r2SCAN predicts that a Ga atom (bonded to 4 O; 3.57 Å from the defect) at an O vacancy (charge 0; the missing O was bonded to 1 In and 2 Ga; nearest metals Ga at 1.5 Å, In at 1.6 Å, Ga at 2.6 Å, Ga at 3.3 Å and In at 3.4 Å) in amorphous In-Ga oxide (In:Ga = 1:1) (remark: not checked against measurements; a learned potential made the glass; with the core hole its sign may differ) has an initial-state chemical shift of the Ga 1s binding energy from its mean in the defect-free film of -0.01 eV and an initial-state Ga 1s core-level shift (CLS) from the same atom's binding energy in the pristine structure of 0.00 eV.

r2SCAN gives a Ga atom (neighbours O at 1.83, 1.84 and 1.87 Å; H at 1.62 Å; nearest metal Ga at 3.00 Å; 1.44 Å from the defect) at an O vacancy holding one H (charge -1; as H on metal; the missing O was bonded to 1 In and 3 Ga; nearest metals Ga at 1.4 Å, Ga at 2.0 Å, Ga at 2.3 Å, In at 3.1 Å and Ga at 3.3 Å) in In-Ga-O in the amorphous phase (In:Ga at. ratio 1:2) (remark: not checked against measurements; a learned potential made the glass; metals trap two of the electrons, and in HSE06 such forms are almost never as stable as charge +1; without the cell's charged background, about 0.2 eV higher per unit of positive charge; with the core hole its sign may differ) an initial-state chemical shift of the Ga 1s binding energy from its mean in the defect-free film of 0.31 eV and an initial-state Ga 1s core-level shift (CLS) from the same atom's binding energy in the pristine structure of 0.54 eV.